With DFT-PBEsol, we obtain for TiGaSi (Cmcm) (-0.8% uniaxial strain along [010]) a density of states within about 0.2 eV of the Fermi energy of 0.506 states/eV per atom, a strain energy per atom of 0.448 meV/atom and a uniaxial stress (tension positive) of -1.361 GPa.
Calculations on Y4TeSe3At4 (Cm) with r2SCAN+D3(BJ) yield a ΔEf of -1.82 eV per atom.
With DFT-PBEsol, we obtain for Cd3STe2 (P-3m1) a ΔEf of -0.32 eV per atom.
With hybrid DFT (HSE06), we obtain for BiCo4In4Sb3 (P-43m) a cell volume per atom of 19.4 Å³/atom.
Calculations on LaNi2Ga2 (I4/mmm) with DFT (r2SCAN) yield a ΔEf of -0.55 eV per atom.
Calculations on PtAg2F6 (R-3) (+2.25% [1-100]/[0001] shear strain) with DFT (r2SCAN) yield a frequency of the lowest Γ-point optical mode (negative values denote imaginary frequencies) of 46.04 cm-1, a ⟨ε∞⟩ of 3.050 and a directionally averaged long-wavelength refractive index of 1.746.
With hybrid DFT (HSE06), we obtain for GaPdMg5 (P4/mmm) a density of states within about 0.2 eV of the Fermi energy of 0.274 states/eV per atom.
Calculations on rock-salt CaSe (+1% [111] uniaxial strain) with PBEsol on HSE06 bands + spin-orbit coupling yield an orientation-averaged electron mobility at 300 K of 68.18 cm²/(V s), an electron mobility along the stress direction at 300 K of 68.54 cm²/(V s), an average μe perpendicular to the stress direction at T = 300 K of 68.00 cm²/(V s), an isotropically averaged hole mobility (T = 300 K) of 40.24 cm²/(V s), a hole mobility along the stress direction at 300 K of 32.40 cm²/(V s) and a mean hole mobility transverse to the applied stress at 300 K of 44.16 cm²/(V s).
With r2SCAN+D4, we obtain for ZnCdMg6S8 (P4/mmm) a computed E_gap of 0.76 eV.
Calculations on In4BAs2PSb2 (Cm) (under biaxial strain of -2.4% in the (001) plane, other dimensions fixed) with hybrid DFT (HSE06) yield a computed smallest valence-to-conduction band gap at the same k-point of 0.574 eV, a strain energy per atom of 14.56 meV/atom and a mean in-plane stress (negative in compression) of -3.838 GPa.
Calculations on SrMg2H6 (P-31m) (-0.75% biaxial strain in the (11-20) plane) with DFT (LDA) yield a strain energy per atom of 0.273 meV/atom and a mean in-plane stress (negative in compression) of -0.479 GPa.
Calculations on LuCoSi (P4/nmm) with hybrid DFT (HSE06) yield a cell volume per atom of 16.4 Å³/atom.
With BLYP, we obtain for Pb3CdS4 (Pm-3m) a density of states within about 0.4 eV of the Fermi energy of 0.168 states/eV per atom, a G_Hill of 27.13 GPa, an isotropic Young's modulus in the Voigt–Reuss–Hill (VRH) scheme of 68.41 GPa, a Hill-averaged Poisson ratio of 0.261, a polycrystalline longitudinal sound velocity of 3.571 km s⁻¹ and a polycrystalline shear wave velocity of 2.032 km s⁻¹.
With DFT-PBEsol, we obtain for TaTlBa2O6 (Fm-3m) a frequency of the lowest Γ-point optical mode (negative values denote imaginary frequencies) of -112.3 cm-1, a ⟨ε∞⟩ of 5.307, a directionally averaged long-wavelength refractive index of 2.304 and an extraordinary minus ordinary refractive index of 0.000.
Calculations on TiRuAgPt (Pmmm) with DFT-PBEsol (remark: doubtful: the cell's symmetry or starting geometry may have kept it from a lower structure) yield a bulk resistivity at room temperature of 38.3 uOhm cm.
Calculations on ZnAg2AsS4 (I-42m) with hybrid DFT (HSE06) yield a density of states within about 0.2 eV of the Fermi energy of 0.284 states/eV per atom.
With PET-OMAD-S (machine-learned potential), we obtain for Ag3Te2 (P-3m1) a cell volume per atom of 23.6 Å³/atom.
Calculations on NiAs-type NbS (+2% [1-100] uniaxial strain) with DFT (LDA) yield a frequency of the lowest Γ-point optical mode (negative values denote imaginary frequencies) of 154.5 cm-1.
Calculations on GaCo4Y (F-43m) (-1% [001] uniaxial strain) with DFT-PBEsol (remark: without LO-TO splitting) yield an ω_max(Γ) of 324 cm-1.
With DFT (LDA), we obtain for ZnCuPdLa (R3m) (-1.2% (11-20) biaxial strain) a computed E_gap of 0.00 eV.
Calculations on Mn2Ge (P6_3/mmc) with hybrid DFT (HSE06) yield a net magnetic moment μ of 2.77 μB per atom.
Calculations on NaMg4SbBi2 (P4/mmm) with DFT (r2SCAN) (remark: doubtful) yield a ⟨ε∞⟩ of 10.16 and a directionally averaged long-wavelength refractive index of 3.187.
With r2SCAN+D3(BJ)-ATM, we obtain for Al7Sr2Mg (P-4m2) (remark: doubtful) a density of states within about 0.2 eV of the Fermi energy of 0.233 states/eV per atom.
With DFT-PBEsol, we obtain for ZrScN (P3m1) (remark: without LO-TO splitting) an ω_max(Γ) of 509 cm-1.